Simulation summary

- zinc-blende GaSb, Al(i), net charge +1 per defect, number density 1 x 10^20/cm^3, scattering by free charge carriers excluded: PBEsol (partly with r2SCAN force constants) + T-matrix and Boltzmann transport (remark: the same calculation in r2SCAN missed its lab check on dopants that give free carriers; the defect's scattering is probably a little low; from a small supercell, whose images affect the defect strongly; the host's gap nearly or wholly closes in this functional) mean phonon-defect scattering rate from the force-constant change alone (0.5 THz) 0.071 ns⁻¹, mean phonon-defect scattering rate from the force-constant change alone (1 THz) 2.7 ns⁻¹, mean phonon-defect scattering rate from the force-constant change alone (1.5 THz) 38 ns⁻¹, mean phonon-defect scattering rate from the force-constant change alone (2 THz) 56 ns⁻¹, mean phonon-defect scattering rate from the force-constant change alone (3 THz) 60 ns⁻¹
- wurtzite GaN (P63mc, No. 186), Fe(i), 1 × 10^20 defects per cm^3, each with charge +2 and 4 unpaired electrons, no phonon scattering by free carriers: r2SCAN + T-matrix and Boltzmann transport (remark: this method missed its lab check on dopants that give free carriers; the defect's scattering is probably a little low; leaves out scattering by the defect's spin or reorientation) mean phonon-defect scattering rate from the force-constant change alone (1 THz) 0.14 ns⁻¹, mean phonon-defect scattering rate from the force-constant change alone (1.5 THz) 0.88 ns⁻¹, mean phonon-defect scattering rate from the force-constant change alone (2 THz) 3.8 ns⁻¹, mean phonon-defect scattering rate from the force-constant change alone (3 THz) 45 ns⁻¹, mean phonon-defect scattering rate from the force-constant change alone (4 THz) 160 ns⁻¹, mean phonon-defect scattering rate from the force-constant change alone (6 THz) 120 ns⁻¹